First-principles data

Calculations on antipolar orthorhombic (Pbca) Hf0.5Zr0.5O2 with Ti on 9.38% of the cation sites (stress-free, one quasi-random Zr15Hf14Ti3O64 cell) with r2SCAN+rVV10 (remark: not checked against measurements) yield an energy relative to the polar Pca21 phase of -10.2 meV per formula unit.
Calculations on a C atom (in CH4, which has no bond to the surface; bonded to 4 H) of reacted CH3 (turned into CH4 (with H from the slab, with no bond to the surface)) on Ru(0001), with a full layer of H in fcc hollows (coverage 0.99 per nm²) with r2SCAN ΔSCF on r2SCAN+rVV10 geometries (remark: not checked against measurements; other products may be lower) yield a core-level C 1s binding-energy shift (relative to C bonded to 4 H in gaseous CH4, after adding the adsorbate-free surface's work function) of -1.72 eV, an initial-state part of the C 1s shift (relative to C bonded to 4 H in gaseous CH4, after adding the adsorbate-free surface's work function) of 0.19 eV and a final-state (screening) part of the C 1s shift (relative to C bonded to 4 H in gaseous CH4, after adding the adsorbate-free surface's work function) of -1.91 eV.
With HSE06 hybrid DFT, we obtain for the vacancy–vacancy complex (V_P–V_In) in zinc-blende InP (space group F-43m) (charge-state-specific ground-state geometry) a change in formation energy at a hydrostatic volume change of -1.5% (charge 0) of -22 meV, a change in formation energy at a hydrostatic volume change of +1.5% (charge 0) of -4 meV, a change in formation energy at -2% biaxial strain in the (001) plane in the most favourable orientation (charge 0) of -80 meV, a change in formation energy at +2% biaxial strain in the (001) plane in the most favourable orientation (charge 0) of -52 meV, a change in formation energy at -1% strain under uniaxial stress along [110] in the most favourable orientation (charge 0) of -20 meV and a change in formation energy at +1% strain under uniaxial stress along [110] in the most favourable orientation (charge 0) of -16 meV.
Calculations on an F atom (bonded to C; F-C 1.34 Å; one of 3 alike) of intact adsorbed hexafluoroacetylacetone (enol) on bare Mo(110) (coverage 0.89 per nm²) with PBEsol ΔSCF on r2SCAN+rVV10 geometries (remark: its lab check passed, but had no case like this) yield a core-level F 1s binding energy (from the Fermi level, calibrated to one measured line) of 687.61 eV.
Calculations on the reaction S(surface) + HF(g) + 1/2 H2(g) → F(surface) + H2S(g) on monolayer MoS2 with 5.7 S per nm² replaced by F (1.40 nm² supercell) with RPBE//r2SCAN+rVV10 (remark: not checked against measurements; a rebuilt layer, which a real surface needn't reach) yield a mean reaction energy (from zero up to this coverage) of 1.51 eV and a mean reaction energy (from 2.9 per nm² up to this coverage) of 1.17 eV.
Calculations on an isolated system of one neutral krypton atom and one neutral tellurium atom (lowest state found, E(AB) − E(A) − E(B)) with scalar-relativistic LDA (remark: not checked against measurements) yield an interaction energy (1.3 Å apart) of 72.70 eV, an interaction energy (1.4 Å apart) of 49.75 eV, an interaction energy (1.5 Å apart) of 33.84 eV, an interaction energy (1.6 Å apart) of 22.84 eV, an interaction energy (1.8 Å apart) of 10.13 eV and an interaction energy (2 Å apart) of 4.297 eV.
With r2SCAN+rVV10, we obtain for the reaction GeH4(g) + Cl* → H* + GeH3Cl(g) (exchange with a surface group; the two bonds swap partners) at a surface Si atom on chlorine-covered silicon (111) surface (1.15 nm² supercell) a zero-point correction to the activation barrier (from the adsorbed state) of -0.01 eV, a zero-point correction to the transition-state energy (relative to the separated reactants) of 0.01 eV, a zero-point correction to the adsorption energy before reaction of 0.02 eV and a zero-point correction to the reaction energy (from the separated reactants to the separated products) of 0.03 eV.
With r2SCAN+rVV10, we obtain for the reaction Ru(tmm)(CO)3 → Ru(tmm)(CO)2* + CO (Ru(tmm)(CO)3 = tricarbonyl(trimethylenemethane)ruthenium) at a full inhibitor layer of bis(dimethylamino)dimethylsilane (bound by SiMe2(NMe2)2 + H* → SiC4H12N* + C2H7N; 1.9 per nm²), less one molecule per cell, on disordered RuO2 layer on Ru(0001), with 3.8 OH per nm² (a model of ruthenium's native oxide) (1.57 nm² cell) (remark: an unconfirmed saddle; one patch of a glass that a learned potential made) a reacting Ru-O distance at the transition state of 2.51 Å and a reacting Ru-C distance at the transition state of 2.45 Å.
Calculations on the transition state of the gas-phase reaction CoCp(CO)2 + SiCl(OSiH3)3 → CoCl(CO)2 + Si(OSiH3)3(cyclo[CHCHCHCHCH]) (triplet path; second reactant: a molecular model of a chloride; surface modeled: silica) with ωB97X-D3(BJ) yield a magnitude of the imaginary frequency of 88 cm-1, a Co-Si distance (additional bond between the two reactants) of 2.46 Å, a Co-Si Mayer bond order (additional bond between the two reactants) of 0.37, a total Hirshfeld charge on the first reactant's atoms of 0.36 e and a net spin population on the first reactant's atoms of 2.00.
With scalar-relativistic r2SCAN, we obtain for an isolated pair of neutral V and Hg atoms (lowest electronic state found, the interaction energy over the bare nuclei's repulsion) (remark: not checked against measurements) a screening function (0.7 Å apart) of 0.0198, a screening function (0.8 Å apart) of 0.0133 and a screening function (0.9 Å apart) of 0.00916.
Calculations on [MoOF(OH)3]⁻(aq) (distorted square pyramidal, doublet) with ωB97M-V/SMD//B3LYP-D4 with no outer waters yield a Wiberg bond order from Mo to F of 0.50, a Wiberg bond order from Mo to oxo of 1.75, a lowest Wiberg bond order from Mo to hydroxide of 0.67 and a highest Wiberg bond order from Mo to hydroxide of 0.69.
Calculations on a Zn atom (neighbours O at 1.93, 2.07 and 2.17 Å; H at 1.59 Å; nearest metal Ga at 2.72 Å; 1.59 Å from the defect) at an O vacancy holding one H (charge 0; as H on metal; the missing O was bonded to 1 Ga and 2 Zn; nearest metals Ga at 1.7 Å, Zn at 1.8 Å, Zn at 2.2 Å, Zn at 2.6 Å and Ga at 3.2 Å) in a-In–Ga–Zn–O with cation ratio In:Ga:Zn = 1:3:6 with r2SCAN meta-GGA (remark: a learned potential made the glass; this form is never the stable one in HSE06) yield a net s spin on the atom (in its PAW sphere) of -0.006 electrons, a net p spin on the atom (in its PAW sphere) of 0.017 electrons and a net d spin on the atom (in its PAW sphere) of 0.030 electrons.